Calculated properties

1. Ni2O4Si spinel, +0.8% biaxial strain in the (110) plane: r2SCAN magnetization M 0.57 μB per atom
2. cubic intermetallic VCu3 (space group Pm-3m), on the lattice of VIr3: OFR2 magnetization M 0.80 μB per atom
3. Hf2VRu (space group P4/mmm): WC (remark: not the ground state) magnetization M 0.31 μB per atom
4. FeNi3 (space group P4/mmm): PBEsol (remark: not the ground state) magnetization M 0.08 μB per atom [experimental value: Fe0.25Ni0.75 (Pm-3m): saturation moment per atom = 1.22 μB (single crystal, 300 K, atomically ordered, volume magnetization)]
5. tetragonal indium manganese phosphide InMnP (space group P4/nmm), on the lattice of MgMnP: SOGGA magnetization M 0.19 μB per atom
6. Heusler GdInPd2, +1% biaxial strain in the (001) plane: WC magnetization M 1.79 μB per atom
7. tetragonal intermetallic CoZn3 (space group I4/mmm), on the lattice of CoPt3: LDA magnetization M 0.00 μB per atom
8. CaFeOTe (space group P21/m): PBEsol magnetization M 0.00 μB per atom